Computed values

Compound & System & Theory & Result \\
\hline
gaseous Al(NEt2)2 & name: bis(diethylamido)aluminium & ωB97M-V//ωB97X-D3(BJ) & Al 3s contribution to the orbital occupied by the extra electron at the optimized anion geometry 41 %; Al 3p contribution to the orbital occupied by the extra electron at the optimized anion geometry 34 %; N 2p contribution to the orbital occupied by the extra electron at the optimized anion geometry 10 %; excess-electron orbital weight outside the occupied free-atom shells (relaxed anion) 5 %; √⟨r²⟩ of the excess-electron orbital at the anion's equilibrium structure 2.1 Å \\
gaseous Al(allyl)2 & name: bis(allyl)aluminium & ωB97M-V//ωB97X-D3(BJ) & Al 3s contribution to the orbital occupied by the extra electron at the optimized anion geometry 36 %; Al 3p contribution to the orbital occupied by the extra electron at the optimized anion geometry 32 %; C 2p contribution to the orbital occupied by the extra electron at the optimized anion geometry 23 %; excess-electron orbital weight outside the occupied free-atom shells (relaxed anion) 4 %; √⟨r²⟩ of the excess-electron orbital at the anion's equilibrium structure 2.2 Å \\